DFT results

We ran DFT (PBEsol) on MgZn2F6 (P-31m) and found that its bulk modulus is 99 GPa. When GaIn4BSb6 (No. 21) is calculated with PET-OMat-S (machine-learned potential), the bulk modulus is 43 GPa. We ran MACE-MPA-0 (machine-learned potential) on TiCu2Ag2Se4 (No. 121) and found that its bulk modulus is 48 GPa. When Sn3CuSr2 (No. 8) is calculated with DFT (PBEsol), the bulk modulus is 45 GPa. We ran rVV10 on ordered CaSn0.5Ge0.5Cl4 (No. 2) and found that its bulk modulus is 20 GPa. When TlPtTiLi (No. 216) is calculated with PET-OMat-S (machine-learned potential), the bulk modulus is 118 GPa. We ran PET-OMAD-S (machine-learned potential) on SnAgAu (No. 216) and found that its bulk modulus is 86 GPa. When ordered Hg0.125Zn0.875Se (No. 156) is calculated with PET-MAD-S 1.6 (machine-learned potential), the bulk modulus is 58 GPa. When WTaNbMo3 (Cmm2) is calculated with DFT (PBEsol), the bulk modulus is 256 GPa. When Cs2CdO2 (I4/mmm) is calculated with DFT (PBEsol), the bulk modulus is 24 GPa. When Au2SiS3 (No. 36) is calculated with MACE-MPA-0 (machine-learned potential), the bulk modulus is 14 GPa. We ran PBEsol+D3 on Mg4SeO3 (No. 221) and found that its bulk modulus is 109 GPa. We ran DFT (PBEsol) on TiCu3 (P63/mmc) and found that its bulk modulus is 157 GPa. When ordered Cs1.5Li1.5Sb (No. 166) is calculated with MACE-MPA-0 (machine-learned potential), the bulk modulus is 14 GPa. We ran DFT (PBEsol) on HfMgAsP (No. 10) and found that its bulk modulus is 90 GPa. We ran PET-MAD-S 1.6 (machine-learned potential) on Zn2AuTi (No. 216) and found that its bulk modulus is 131 GPa. When PbPdF6 (No. 166) is calculated with PET-MAD-S 1.6 (machine-learned potential), the bulk modulus is 66 GPa. We ran DFT (PBEsol) on ordered HfGeSe0.5S0.5 (No. 99) and found that its bulk modulus is 130 GPa. When WNi4 (I4/m) is calculated with PET-OMAD-S (machine-learned potential), the bulk modulus is 240 GPa. We ran PET-MAD-S 1.6 (machine-learned potential) on Ir2BaAs2 (No. 139) and found that its bulk modulus is 87 GPa. When La4PAsSb2 (P2/m) is calculated with DFT (PBEsol), the bulk modulus is 65 GPa. When Bi3LaSc4O12 (No. 1) is calculated with DFT (PBEsol), the bulk modulus is 112 GPa. When In2Ni6C (No. 225) is calculated with DFT (PBEsol), the bulk modulus is 185 GPa. We ran hybrid DFT (HSE06) on MnFe2 (Cmcm) and found that its bulk modulus is 348 GPa.